Calculated properties

| Formula | Space group | Case | Theory | Remark | Surface energy [J/m2] |
|---|---|---|---|---|---|
| AlIrTa | #189 | (10-10)-oriented surface, 19.3 Å film | r²SCAN | - | 2.73 |
| Ti4CSb2 | #139 | (001)-oriented surface, 7.0 Å film | HSE06 | doubtful: it includes the strain energy of another functional's geometry | 0.71 |
| TiBaO3 | #11 | (001)-oriented surface, 6.3 Å film | HSE06 | - | 0.38 |
| PbCs2F6 | #164 | (11-20)-oriented surface, 12.8 Å film | HSEsol | doubtful: it includes the strain energy of another functional's geometry | 0.22 |
| PbS | #194 | (11-20)-oriented surface, 10.2 Å film | revTPSS | doubtful: it includes the strain energy of another functional's geometry | 0.45 |
| Cs2Li3I5 | C2/m | (010) surface, 9.3 Å film | r²SCAN | - | 0.13 |
| Ca3SrGe2 | #26 | (010)-oriented surface, 9.0 Å film | PBEsol | - | 0.67 |
| InSc2N3 | #59 | (010)-oriented surface, 9.1 Å film | HSE06 | - | 1.12 |